- hexagonal La2O3 [No. 164], aluminum atom occupying a lanthanum lattice site neighboring a fluorine atom occupying an oxygen lattice site, charge 0, spin 1/2, on the O site with 6 La at a mean 2.73 Å, about C1 symmetry, nucleus: La with 7 O at 2.33 to 2.74 Å, 3.86 Å from the atom with the most spin: PBEsol on HSE06 geometries (remark: the cell is far too small for this state; the isotropic part lacks core polarization) isotropic ¹³⁹La hyperfine coupling a 23.2 MHz, axial ¹³⁹La hyperfine coupling b (A∥ = a + 2b) -0.32 MHz
- α-Al2O3 [No. 167], chlorine atom occupying an oxygen lattice site neighboring a lanthanum atom occupying an aluminum lattice site, charge 0, spin 1/2, about C1 symmetry, nucleus: La with 8 O at 2.16 to 2.81 Å and 1 Cl at 2.61 Å, part of the defect and with the most spin: PBEsol on HSE06 geometries (remark: this charge is never the stable one; the isotropic part lacks core polarization) isotropic ¹³⁹La hyperfine coupling a 190 MHz, axial ¹³⁹La hyperfine coupling b (A∥ = a + 2b) 14.0 MHz
- monoclinic ZrO2, lanthanum atom occupying a zirconium lattice site neighboring an oxygen vacancy, charge 0, spin 1/2, on the O site with 3 Zr at a mean 2.09 Å, about C1 symmetry, nucleus: La with 7 O at 2.24 to 3.13 Å, part of the defect, 3.38 Å from the atom with the most spin: PBEsol on HSE06 geometries (remark: hardly checked against measurements for such a metal; the isotropic part lacks core polarization) isotropic ¹³⁹La hyperfine coupling a 327 MHz, axial ¹³⁹La hyperfine coupling b (A∥ = a + 2b) 37.8 MHz
- HfZrO4 [No. 7], lanthanum atom occupying a hafnium lattice site neighboring a tungsten atom occupying a hafnium lattice site, polar orthorhombic phase, Hf and Zr in alternate (001) planes, charge -2, spin 3/2, about C1 symmetry, nucleus: La with 8 O at 2.23 to 3.00 Å, part of the defect, 3.44 Å from the atom with the most spin: HSE06 (remark: hardly checked against measurements for such a metal; the isotropic part lacks core polarization) isotropic ¹³⁹La hyperfine coupling a -0.91 MHz, axial ¹³⁹La hyperfine coupling b (A∥ = a + 2b) -0.18 MHz